DFT results

With RPBE ΔSCF on r²SCAN+rVV10 geometries, we obtain for a C atom (in C2H5Zn; bonded to 2 H, C and Zn) of reacted ZnEt2 (split into C2H5Zn (on Cu) and C2H5 (on Cu)) on clean (111) surface of copper (coverage 0.67 × 10¹⁴ cm⁻²) (remark: not checked against measurements; other products may be lower) a core-level C 1s binding-energy shift (relative to C bonded to 2 H, C and Zn in gaseous ZnEt2, after adding the adsorbate-free surface's work function) of -1.53 eV.
With ωB97M-V//r²SCAN+rVV10, we obtain for H2 adsorbed on amorphous SiO2 with 4.1 OH per nm², carrying the product of O-H* + Mo(PhEt)2 → O-Mo(PhEt)(PhEt·H)* (1.45 nm² supercell) (remark: not checked against measurements; one patch of a glass that a learned potential made; the precursor's own reaction is doubtful; the slab has a lower form) a molecular E<sub>ads</sub>, negative for exothermic adsorption of -0.09 eV.
Calculations on a Re<sub>i</sub> center in silicon-I (M<sub>tot</sub> = 1 μ_B at q = 0, M<sub>tot</sub> = 2 μ_B at q = -1) with r2SCAN (remark: the spin is unsure; such values missed their lab check) yield an emission FWHM at 0 K for hole capture in charge state -1 of 0.06 eV.
With RPBE, we obtain for interstitial N at the (101) twin boundary in NiSi with the MnP structure (A = 1.01 nm² per solute) (remark: not checked against measurements; the fracture surfaces are metastable) a free-surface minus interface segregation energy per solute atom (Rice-Wang, negative = embrittling), with the most stable site on either fracture surface of -1.17 eV.
With r²SCAN+rVV10, we obtain for butanal adsorbed on Ru(0001), with a quarter layer of O in hcp hollows (2×2) (coverage 0.99 per nm², intact) a sum of the net atomic Bader charges over the adsorbate of -0.48 e and a work function change upon adsorption of -0.65 eV.
Calculations on YB6 (space group Pm-3m) (r2SCAN structure) with r²SCAN + Boltzmann transport with a constant mean free path (remark: not checked against measurements) yield a transverse orbital magnetoresistance Δρ/ρ at Bλ = 100 T nm (averaged over three axes) of 0.97 %, a transverse orbital magnetoresistance Δρ/ρ at Bλ = 1000 T nm (averaged over three axes) of 13 %, an ordinary (orbital) longitudinal magnetoresistance averaged over three axes at a field–mean-free-path product of 100 T nm of 1.1 % and an ordinary (orbital) longitudinal magnetoresistance averaged over three axes at a field–mean-free-path product of 1000 T nm of 13 %.
With PBE0-D3(BJ)/SMD//B3LYP-D4 with no outer waters, we obtain for the aqueous equilibrium [Fe(H2O)6]³⁺ + C6H4NO2⁻ ⇌ [Fe(C6H4NO2)(H2O)4]²⁺ + 2 H2O (ligand, in any protonation state: picolinate) (remark: the same calculation in ωB97M-V/SMD missed its lab check; the method's mean absolute error on like measurements is 8.8 log units) a common logarithm of the equilibrium binding constant at 25 °C of 21.2.
Calculations on hydrogen–vacancy complex (one H in V_O) in low-density amorphous InGaZnO<sub>4</sub> with ρ = 5.53 g/cm³ (site-averaged) with HISS (remark: a learned potential made the glass; not checked against measurements; some of its traps are shallow in r2SCAN, and may ionise in a larger cell) yield a (1+/1−) CTL below the CBM of -0.20 eV and an energy of the conduction band minimum relative to the (+1/-1) transition level, after any downhill hop at each charge of -0.30 eV.
With r²SCAN+rVV10, we obtain for La-substituted wurtzite Al<sub>0.67</sub>Sc<sub>0.33</sub>N (8.33% cation-site substitution) ((0001) thin film, in-plane biaxial strain -1%, one Al<sub>28</sub>Sc<sub>16</sub>La<sub>4</sub>N<sub>48</sub> quasirandom supercell, homogeneous ferroelectric switching along the path through the planar h-BN-like configuration) a volume per cation at the transition state of 22.25 Å³, a lattice parameter ratio c/a of the transition-state structure of 1.435 and a computed bandgap energy (at the transition state) of 1.5 eV.
With PBEsol on r²SCAN+rVV10 geometries, we obtain for a t-HfO<sub>2</sub> (110) slab in vacuum (P42/nmc, 6 cation layers) (indexed with a = 3.6 Å, b = 3.6 Å, c = 5.2 Å, slab cell relaxed in plane at fixed symmetry, per-area values normalized to the as-cut area, no adsorbates) (remark: not checked against measurements; keeps its phase only while its symmetry is held) a surface energy γ (mean of both faces) of 1.8 J m-2, an energy above the bulk monoclinic (P21/c) polymorph of 629.7 meV per cation and an absolute difference in E<sub>vac</sub> between the top and bottom surfaces of 0.00 eV.
With TASK on r²SCAN geometries, we obtain for diamond (Fd-3m) with 0.781% of the C atoms replaced by N (1.4×10²¹ cm⁻³) (neutral dopant in a 3m configuration, repeated periodically, cell clamped at the dopant-free r2SCAN lattice, SO coupling ignored) (remark: not checked against measurements) a doping-induced shift of the lowest sublevel of the split E<sub>c</sub> (minority spin, ↓) of -0.309 eV, a share of the minority-spin CBM spectral weight carried by the lowest split level of 32 %, a change in energy with doping of the next-to-lowest level split from the bottom of the conduction band, for minority spin of -0.040 eV, a CBM spectral weight in the second lowest of its split levels (minority spin) of 48 %, a shift on doping of the third-lowest level into which the conduction band edge splits (minority spin) of 0.431 eV and a spectral weight of the third-lowest level into which the conduction band edge splits (minority spin) of 16 %.
Calculations on the reaction Mo(CO)6 → Mo(CO)5* + CO* at a full inhibitor layer of trimethylamine (bound by NMe3 → C3H8N* + ½ H2; 3.3 per nm²) on bare Mo(110) (1.54 nm² cell, gas at 10 Pa) with transition-state theory on r²SCAN+rVV10 (remark: not checked against measurements; from a constrained structure, not a true saddle; the rate leaves out the wait in a deeper state, so may be far too fast; the top may be a constrained point on the way into the layer; with estimated vibrations) yield a log10 of the prefactor of the reaction from the adsorbed state in s⁻¹ at 250 °C of 10.8, a base-10 logarithm of the unimolecular rate constant from the adsorbed state in s⁻¹ at 250 °C of 12.2, a decadic logarithm of the reverse reaction rate constant, k in s⁻¹, at 250 °C of -6.5 and a decadic logarithm of the reaction probability per incident molecule at 250 °C of -0.5.
With rev-vdW-DF2 on r²SCAN+rVV10 geometries, we obtain for single Fe atom on free-standing monolayer 1H-MoSe<sub>2</sub> with one Se of the top layer substituted by O (remark: not checked against measurements; assumes that the spin changes freely) a through-layer migration barrier for an atom landing on the upper face, relative to its landing site of 0.83 eV and a crossing barrier from the lower face to the upper face, with the landed adatom as initial state of 0.91 eV.
Calculations on the bond-breaking step that turns adsorbed CH<sub>3</sub>NCHCH into adsorbed CH<sub>3</sub>NCHC plus hydrogen adatom on Co/Si-terminated CoSi(100) with r²SCAN+rVV10//rev-vdW-DF2 (remark: not checked against measurements; the slab's lower magnetic state isn't used) yield a reaction energy at infinite separation of the adsorbed species of -0.17 eV.
Calculations on the step in which adsorbed AlH<sub>3</sub>I and adsorbed ScI<sub>2</sub> react to give adsorbed AlH<sub>2</sub>I and adsorbed ScHI<sub>2</sub> on Al/Sc-terminated Al<sub>3</sub>Sc(111) with harmonic transition-state theory on RPBE//rev-vdW-DF2 (remark: the barrier may be too low, as DFT didn't follow the whole path) yield a log10 of the site-normalized backward rate constant in s⁻¹ at unit coverages, 300 °C of 9.1.
With RPBE on rescaled r²SCAN geometries, we obtain for O bound to the Si vacancy in trinickel silicide (space group Pm-3m, no. 221) (vacancy creation plus O insertion beside 4 Ni, H<sub>2</sub>O dissociating to supply O and give off H<sub>2</sub>, removed Si at the pure element's chemical potential) (remark: not checked against measurements) a solution energy without ZPE correction of 5.73 eV and a zero-point-corrected dissolution energy (zero-point term from r²SCAN) of 5.50 eV.